First-principles data

- calcium magnesium carbide CaMg15C8 (F-43m, #216): r2SCANh density 2.53 g/cm³, E_hull (compound itself excluded from the hull) 221 meV/atom
- L12 Cu3Ag (Pm-3m, #221), Al at an interstitial site: r2SCAN meta-GGA (remark: with the framework broken) binding energy of a single interstitial Al atom -0.38 eV